the reaction BH2F* → BHF* + H* on W(110) by rev-vdW-DF2 (remark: this method missed its lab check) -> ETS − EIS, with the adsorbed reactant as initial state 0.05 eV, transition-state level on the energy profile, with the gas-phase reactant as zero -2.15 eV